First-principles data

crystal, symmetry, case, method, remark, result
"Cl adsorbed on clean In₀.₅Ga₀.₅As(110), coverage 1.4 nm⁻²", -, "removal of one surface atom as In(g), periodic surface cell, 1.46 nm² in area", RPBE//r²SCAN+rVV10, "not checked against measurements; a rebuilt layer, which a real surface needn't reach; an upper bound; the alloy is an ordered stand-in", "removal energy (at the easiest site found, with any ligands taken from the surface) 3.79 eV"
CH3O adsorbed on Rh(211) precovered with 5.6 Cl per nm², -, 1.07 nm² cell, optB88-vdW//rev-vdW-DF2, the same calculation in rev-vdW-DF2 missed its lab check on clean surfaces, "formation energy (against CH4(g), H2O(g) and H2(g)) 1.04 eV; change in adsorption energy from the clean surface (positive if weaker) 0.73 eV"
B diffusion toward the bulk at the (100) face of Ni in its ferromagnetic state, -, "1.8 B atoms/nm², from the lowest-energy site within 2.15 Å below the surface to the lowest-energy site at a depth of 2.15–4.3 Å", BEEF-vdW on rescaled rev-vdW-DF2 geometries, "not checked against measurements; a host atom moved far off its site; a whole plane shifted sideways, so it may depend on the slab's size; the saddle leads to a state with a displaced host atom; not the effective barrier, as the route passes a lower minimum that would trap the atom", energy of the saddle point relative to the starting site (without zero-point energy) 1.36 eV
"zinc and tungsten co-doped tetragonal-phase ZrO₂ (P42/nmc), at 6.25% and 6.25% of cation sites, respectively", -, "fully relaxed Zr₂₈Zn₂W₂O₆₄ supercell, one special quasi-random structure", HSE, "not checked against measurements; the tetragonal cell is distorted, and is tetragonal only on average", theoretical band gap (counting any defect levels) 4.48 eV
Br₂-induced oxidation in water of the Zn–Te linkage in a Zn(OH)(H₂O)₂–TeH cluster representing ZnTe, -, "3 more waters included explicitly, 1 mol dm⁻³ etchant, oxidation proceeds stepwise", ωB97M-V/SMD//B3LYP-D4, this method missed its lab check; includes the metal's uptake of water; the metal may hold too few waters, electronic energy of the reactant complex relative to the separated reactants -68.0 kJ/mol; electronic energy of the first transition state relative to the separated reactants (Te-Br forms) -63.3 kJ/mol; electronic energy of the first intermediate relative to the separated reactants (with the bond whole and no new group other than water on the metal) -160.8 kJ/mol; electronic energy of the second intermediate relative to the separated reactants (with the bond whole and no new group other than water on the metal after the oxidant has split) -194.3 kJ/mol; electronic energy of the third intermediate relative to the separated reactants (with the bond whole and no new group other than water on the metal after the oxidant has split) -244.3 kJ/mol
"In-Ga-Zn oxide (amorphous, 3:2:1 metal atomic ratio)", -, "O atom (bonded to 3 In and 1 Ga at 1.89 to 2.50 Å), no defects, quench #6", r²SCAN with semicore states, "such values missed their lab check; a learned potential made the glass; the sign means little, as η is near 1", quadrupole coupling C_Q of ¹⁷O 2.89 MHz
RhSi (rhodium silicide), Pnma, "one He atom captured by the Rh monovacancy, He with 6 Si and 4 Rh neighbors", PBEsol on rescaled r²SCAN geometries, not checked against measurements, "binding energy of interstitial He to the vacancy (positive if they attract, without zero-point energy) 2.16 eV; binding energy of interstitial He to the vacancy (positive if they attract, with zero-point energy from r2SCAN) 2.19 eV"
α-Al₂O₃, -, "substitutional germanium on the aluminum site complexed with substitutional nitrogen on the oxygen site, charge +1, spin 1/2, about C1 symmetry, nucleus: Al with 5 O at 1.86 to 1.98 Å and 1 N at 1.92 Å, 1.92 Å from the atom with the most spin", r²SCAN on HSE06 geometries, the isotropic part lacks core polarization, isotropic ²⁷Al hyperfine coupling a -22.5 MHz; axial ²⁷Al hyperfine coupling b (A∥ = a + 2b) 0.92 MHz
anatase TiO₂, I4₁/amd, "missing titanium atom, N↑ − N↓ equivalent to 2 μB at q = 0 and 1 μB at q = -1, higher-lying local minimum at q = 0", r²SCAN, one charge is never the lowest (negative U); this method missed its lab check, transition level above valence band (0/-1) 0.47 eV; transition level below conduction band (0/-1) 2.06 eV
amorphous WO3, -, "reaction W-O + HF → W-F + H-O of one molecule with one W-O bond, at one 1.69 Å bond picked as typical, with the attacked W bonded to 6 O, and the leaving O to 1 W, at the transition state", r²SCAN+rVV10, "a learned potential made the glass; its cells are open ones, with large voids; the attacked bond doesn't fully break", Bader charge of the attacked W 3.05 e; Bader charge of the leaving O -0.97 e; Bader charge of the molecule's F -0.69 e; Bader charge of the transferred H 0.68 e
amorphous In-Ga-O with In:Ga = 1:5, -, "Ga atom (bonded to 5 O; 3.40 Å from the defect) at interstitial H (charge -1; as a hydroxyl; nearest metals Ga at 2.3 Å, Ga at 2.8 Å, Ga at 2.8 Å, Ga at 2.8 Å and Ga at 3.2 Å)", LAK on r²SCAN geometries, "such values missed their lab check; a learned potential made the glass; the structure isn't a minimum in HSE06; metals trap two of the electrons, and in HSE06 such forms are almost never as stable as charge +1", quadrupole coupling C_Q of ⁷¹Ga 15.3 MHz
entrance-channel complex of the gas-phase SiHCl(OH)₂ + H₂O → SiH(OH)₃ + HCl protolysis, -, spin singlet, r²SCAN-D4//ωB97X-D3(BJ), not checked against measurements, enthalpy at 298 K relative to the separated reactants -30.2 kJ/mol
adsorbed O₃ on the clean (001) face of tetragonal W₂N (isostructural with β-Mo₂N), -, "non-dissociative adsorption, θ = 0.68 nm⁻²", rev-vdW-DF2, "the same calculation in r2SCAN+rVV10 missed its lab check; the surface is metastable, as it has a lower form; at best metastable, as a reacted form is lower in r2SCAN+rVV10", adsorption energy (negative if bound) -5.19 eV
wurtzite AlN, P6₃mc, "substitutional lithium on the aluminum site complexed with a missing nitrogen atom, charge 0, spin 1/2, about Cs symmetry, nucleus: Al with 4 N at 1.86 to 1.91 Å, 3.0 Å from the atom with the most spin, mean of 2 alike", r²SCAN on HSE06 geometries, -, quadrupole coupling eQVzz/h of ²⁷Al -3.23 MHz; net spin on the atom (in its Voronoi cell) 0.005 electrons
N(CH3)2 adsorbed on Al/Rh-terminated RhAl(110) precovered with 4.0 Cl per nm², -, 1.01 nm² cell, rev-vdW-DF2, "the layer rearranges into a higher form than its reference, and a lower one may exist", net Bader charge on the adsorbate -0.58 e; work function change on adsorption -0.22 eV; highest harmonic wavenumber of the adsorbate 2966 cm-1
first transition state in the aqueous cleavage of the Si-N bond of Si(NH2)2-NH in the ring Si(NH2)2NH(SiH2NH)3 (a cluster model of silicon nitride) by F⁻, -, "3 further explicit waters, etchant at 1 mol/L, associative path; at this point: Si-F forms", B3LYP-D4/C-PCM, -, Si-N distance (bond to the leaving group) 1.729 Å; magnitude of the imaginary frequency 142 cm-1; Si-F distance (forming bond) 2.292 Å; angle between the forming bond and the bond to the leaving group 80 degrees
ordered Hf₀.₅Zr₀.₅O₂, Pc, "substitutional tungsten on the hafnium site complexed with a missing oxygen atom, polar orthorhombic phase, Hf and Zr in alternate (001) planes, charge +1, spin 1/2, on the O site with 2 Hf and 2 Zr at a mean 2.19 Å, about C1 symmetry, nucleus: Hf with 7 O at 2.04 to 2.24 Å, 3.5 Å from the atom with the most spin", PBEsol on HSE06 geometries, hardly checked against measurements for such a metal; the isotropic part lacks core polarization, isotropic ¹⁷⁷Hf hyperfine coupling a 18.1 MHz; axial ¹⁷⁷Hf hyperfine coupling b (A∥ = a + 2b) 0.83 MHz
β-Si3N4(0001) with 6.0 NH2 and 6.0 NH per nm², -, "C atom (in C4H13N2Si; bonded to 3 H and C; one of 3 alike) of the adsorbed product of the step N-SiH2(NHtBu)* + NH2 → N-SiH(NH2)(NHtBu)* + H (earlier: SiH2(NHtBu)2 binds at N-H and loses NHtBu as tBuNH2), coverage 0.67 per nm²", HSE06 ΔSCF on r²SCAN+rVV10 geometries, not checked against measurements; the product may have lower forms, core-level C 1s binding-energy shift (relative to C bonded to 3 H and C in gaseous SiH2(NHtBu)2) -1.06 eV
Al(111) with 25% of its top-layer atoms replaced by Cu, -, -, r²SCAN+rVV10, the added element's arrangement is assumed, work function 4.12 eV
reaction AlH3(N(CH3)3)* → AlH2(N(CH3)3)* + H* on Al/Cu-terminated η2-CuAl(001) (axes b < c < a), -, -, rev-vdW-DF2, this method puts whole depositions too far uphill, reaction energy (each species adsorbed separately) 0.26 eV
free-standing graphene with a divacancy and a single Si atom, -, -, RPBE-D3(0) on r²SCAN+rVV10 geometries, barely checked against measurements; bonds of the sheet break open, energy relative to an adatom on the pristine sheet (at its deepest site) -6.48 eV
"cleavage of the Hf–O bond of Hf(OSiH₃)₂(OH)–OSiH₃, a molecular model of hafnium silicate, by H₂O₂ in aqueous solution with retention of the O–O linkage", -, "3 additional explicit waters, etchant concentration 1 mol/L, via initial coordination of the entering group to the metal", LC-ωPBE-D3(BJ)/SMD//B3LYP-D4, "this method missed its lab check; the change with temperature is unreliable; the metal has fewer neighbors than in many solids, so may react far more easily than its film; the metal may hold too few waters; ωB97M-V's barriers on metals are below measured ones; forms with a further bridge, which can be much lower, were left out", "log10 of the Eyring rate per bond in s⁻¹ (80 °C, 1 mol/L of etchant) 5.0"
amorphous HfO2 on monolayer WS2, -, Hf atom (bonded to 5 O at 2.07 to 2.17 Å and 1 Hf at 3.42 Å; 1.9 Å from the defect's centre; 5.0 Å into the amorphous HfO2 from the interface) at an O vacancy (charge 0; 3.2 Å into the amorphous HfO2 from the interface) in a stack, HSE06 ΔSCF on HSE06+D3(BJ) geometries, atoms' shifts narrowly missed their lab check; one small model of the interface; the frozen core made Hf's shifts 21% too large in test molecules, core-level Hf 4f binding-energy shift (relative to the same atom without the defect) -0.49 eV
"SiO₂(101) (α-cristobalite, 4.9 single silanols/nm²)", -, "band of the O-H stretch of weakly hydrogen-bonded OH bonded to Si (the lower in wavenumber of 2 such; one mode per cell) at the reacting site after the step O-SiMe3* + AlMe3 → O-AlMe2* + SiMe4 (earlier: SiMe3(NMe2) binds at O-H and loses NMe2 as HNMe2), computational cell 1.6 nm² in area", GGA-PBEsol, the product may have lower forms, mean length of the stretching bonds 0.980 Å